Simulation summary

When the (11-20) surface of LiLuSTe in P3m1, trigonal (6.1 Å slab) is calculated with TASK, the E_vac − E_VBM is 5.12 eV.

When the (001) surface of TiMoSi4 in C2/m (7.1 Å film) is calculated with r²SCAN, the surface formation energy is 1.34 J/m2.

When a neutral germanium-on-aluminum antisite defect (next to 1 Al and 2 Ge) in Sr3Al2SnGe in Imm2, orthorhombic (35-atom host supercell, chemical potentials taken from the elemental phases) is calculated with r²SCAN, the E_f is -0.17 eV.

We ran LDA on the (100) surface of InGaAl2O6 in C2/c, monoclinic (8.0 Å slab) (remark: doubtful: it includes the strain energy of another functional's geometry) and found that its surface formation energy is 0.62 J/m2.

We ran r²SCAN on the (001) surface of Sc2Te3 in Fddd, orthorhombic (18.2 Å slab) and found that its electron affinity is 4.46 eV.

We ran r²SCAN+rVV10 on Fe substituting for Cu (9-fold site) in Sc3Cu4Sn2 in P31m (1 in 12) and found that its mean density of states in a window of roughly ±0.4 eV centred on EF is 0.571 states/eV per atom, its electron spin polarization in an energy window around EF is -5.22 %, its cell spin magnetic moment is 2.857 μ_B and its maximum local spin moment is 2.909 μ_B.

We ran HSE12 on the (001) surface of La2Sb in Pnma, orthorhombic (15.7 Å slab) and found that its work function is 2.65 eV.

When a neutral Hf vacancy in Hf2IrAl3 in R-3m (24-atom cell, from the pure elements) is calculated with HSE06 (remark: doubtful: it includes the strain energy of another functional's geometry), the E_f is 3.31 eV.